{"compound": "bare Pt(111)", "system": "(benzene)(1,3-cyclohexadiene)ruthenium adsorbed, 1.07 nm² cell", "method": "rev-vdW-DF2//r²SCAN+rVV10", "remark": "this method missed its lab check on desorption; a lower, reacted state exists; its electronic state is in doubt", "molecular adsorption energy (negative if bound) [eV]": -1.38}
{"compound": "bare W(110) surface", "system": "bis(cyclopentadienyl)dimethylhafnium adsorbed on a full inhibitor layer of acetic acid (bound by AcOH → C2H3O2* + ½ H2; 7.4 per nm²), 1.48 nm² of surface per supercell", "method": "rev-vdW-DF2//r²SCAN+rVV10", "remark": "not checked against measurements", "molecular adsorption energy (negative if bound) [eV]": -0.41}
{"compound": "hydroxylated monoclinic ZrO2(-111), with 4.5 bridging OH per nm²", "system": "tricarbonyl(trimethylenemethane)ruthenium adsorbed on a full inhibitor layer of aniline (bound by aniline + OH* → C6H6N* + H2O; 2.3 per nm²), less one molecule per cell,, 1.33 nm² cell", "method": "r²SCAN+rVV10", "remark": "not checked against measurements", "molecular adsorption energy (negative if bound) [eV]": -0.98}
{"compound": "amorphous Al2O3 with 7.2×10¹⁴ OH/cm²", "system": "butylphosphonic acid adsorbed, 1.11 nm² of surface per supercell", "method": "r²SCAN+rVV10", "remark": "not checked against measurements; one patch of a glass that a learned potential made; the slab has a lower form", "molecular adsorption energy (negative if bound) [eV]": -2.61}
{"compound": "a-Si3N4 with an areal density of 4.3 per nm² for NH2 and 4.3 per nm² for NH", "system": "tetrakis(dimethylamido)hafnium adsorbed on a full inhibitor layer of butyltrihydroxysilane (bound by Si(nBu)(OH)3 + NH2* → SiC4H11O3* + NH3; 3.4 per nm²), less one molecule per cell,, 1.16 nm² of surface per supercell", "method": "r²SCAN+rVV10", "remark": "not checked against measurements; one patch of a glass that a learned potential made; the reference layer relaxed to a lower form; the slab has a lower form", "molecular adsorption energy (negative if bound) [eV]": -1.27}
{"compound": "bare Cu(111)", "system": "HfI4 adsorbed on a full inhibitor layer of acetic acid (bound by AcOH → C2H3O2* + ½ H2; 6.7 per nm²), 1.48 nm² cell", "method": "r²SCAN+rVV10", "remark": "not checked against measurements", "molecular adsorption energy (negative if bound) [eV]": -0.45}
{"compound": "SiC (4H polytype, (0001) surface, one H bound to each top Si)", "system": "HfCl4 adsorbed, 0.98 nm² of surface per supercell", "method": "ωB97M-V//r²SCAN+rVV10", "remark": "not checked against measurements; on the hexagonally stacked one of this polytype's two terraces", "molecular adsorption energy (negative if bound) [eV]": -0.40}
{"compound": "bare Mo(110)", "system": "(dimethylamino)trimethylsilane adsorbed, 1.12 nm² cell", "method": "r²SCAN+rVV10", "molecular adsorption energy (negative if bound) [eV]": -1.33}
{"compound": "Si(100)-2×1:H, with a single H on every dimer atom", "system": "GeCl4 adsorbed, 1.18 nm² of surface per supercell", "method": "optB88-vdW//r²SCAN+rVV10", "remark": "not checked against measurements", "molecular adsorption energy (negative if bound) [eV]": -0.45}
{"compound": "bare (100) face of TiN", "system": "benzoic acid adsorbed, 1.16 nm² of surface per supercell", "method": "rev-vdW-DF2//r²SCAN+rVV10", "remark": "not checked against measurements", "molecular adsorption energy (negative if bound) [eV]": -1.44}
{"compound": "bare Ru(0001) surface", "system": "bis(ethylcyclopentadienyl)ruthenium adsorbed on a full inhibitor layer of 1,2-ethanedithiol (bound by ethanedithiol → C2H5S2* + ½ H2; 3.2 per nm²), less one molecule per cell,, 1.57 nm² of surface per supercell", "method": "r²SCAN+rVV10", "remark": "not checked against measurements", "molecular adsorption energy (negative if bound) [eV]": -1.24}
{"compound": "a-WO3 surface (4.1 OH nm⁻²) representing the native oxide of tungsten", "system": "bis(ethylcyclopentadienyl)ruthenium adsorbed on a full inhibitor layer of trimethoxy(propyl)silane (bound by Si(nPr)(OMe)3 + H* → SiC5H13O2* + CH4O; 2.0 per nm²), 1.46 nm² of surface per supercell", "method": "r²SCAN+rVV10", "remark": "not checked against measurements; one patch of a glass that a learned potential made", "molecular adsorption energy (negative if bound) [eV]": -0.78}
{"compound": "amorphous SiO2 with 4.1×10¹⁴ OH/cm²", "system": "Si2Cl6 adsorbed on a full inhibitor layer of (dimethylamino)trimethylsilane (bound by SiMe3(NMe2) + H* → SiC3H9* + C2H7N; 2.8 per nm²), 1.45 nm² of surface per supercell", "method": "optB88-vdW//r²SCAN+rVV10", "remark": "not checked against measurements; one patch of a glass that a learned potential made; the slab has a lower form", "molecular adsorption energy (negative if bound) [eV]": -0.73}
{"compound": "amorphous Ta2O5 with 4.7×10¹⁴ OH/cm²", "system": "H2O adsorbed on a full inhibitor layer of (dimethylamino)trimethylsilane (bound by SiMe3(NMe2) + H* → SiC3H9* + C2H7N; 3.9 per nm²), 1.27 nm² of surface per supercell", "method": "ωB97M-V//r²SCAN+rVV10", "remark": "r2SCAN+rVV10 missed its lab check on layers' densities and losses; one patch of a glass that a learned potential made; the slab has a lower form", "molecular adsorption energy (negative if bound) [eV]": -0.76}
{"compound": "Si0.5Ge0.5(100)-(2×1), with one H on each dimer atom", "system": "GeH4 adsorbed, 1.22 nm² cell", "method": "optB88-vdW//r²SCAN+rVV10", "remark": "not checked against measurements; one random arrangement of the alloy", "molecular adsorption energy (negative if bound) [eV]": -0.27}
{"compound": "wz-CoO(0001) with 5.7 bridging OH nm⁻², as a model of the native oxide on cobalt", "system": "bis(ethylcyclopentadienyl)ruthenium adsorbed on a full inhibitor layer of aniline (bound by aniline + OH* → C6H6N* + H2O; 3.6 per nm²), less one molecule per cell,, 1.40 nm² of surface per supercell", "method": "HSE06-D3(BJ)//r²SCAN+rVV10", "remark": "not checked against measurements; includes a rearrangement of the surface; the reference layer relaxed to a lower form", "molecular adsorption energy (negative if bound) [eV]": -1.11}
{"compound": "bare Ir(111) surface", "system": "(dimethylamino)trimethylsilane adsorbed, 1.02 nm² of surface per supercell", "method": "optB88-vdW//r²SCAN+rVV10", "remark": "not checked against measurements", "molecular adsorption energy (negative if bound) [eV]": -1.17}
{"compound": "amorphous HfO2 with 6.7 OH per nm²", "system": "(cyclopentadienyl)tris(dimethylamido)hafnium adsorbed on a full inhibitor layer of aniline (bound by aniline + OH* → C6H6N* + H2O; 4.2 per nm²), less one molecule per cell,, 1.19 nm² cell", "method": "HSE06-D3(BJ)//r²SCAN+rVV10", "remark": "not checked against measurements; one patch of a glass that a learned potential made", "molecular adsorption energy (negative if bound) [eV]": -0.90}
{"compound": "bare (110) face of NiAl", "system": "HfCl4 adsorbed on a full inhibitor layer of aniline (bound by aniline → C6H6N* + ½ H2; 4.3 per nm²), 0.92 nm² of surface per supercell", "method": "optB88-vdW//r²SCAN+rVV10", "remark": "not checked against measurements", "molecular adsorption energy (negative if bound) [eV]": -0.50}
{"compound": "bare TiSi2(001) in the C54 phase", "system": "MoO2Cl2 adsorbed on a full inhibitor layer of 3-hexyne (bound by hexyne → C6H9* + H*; 2.6 per nm²), less one molecule per cell,, 1.57 nm² of surface per supercell", "method": "rev-vdW-DF2//r²SCAN+rVV10", "remark": "not checked against measurements; its electronic state is in doubt; the slab has a lower form", "molecular adsorption energy (negative if bound) [eV]": -4.39}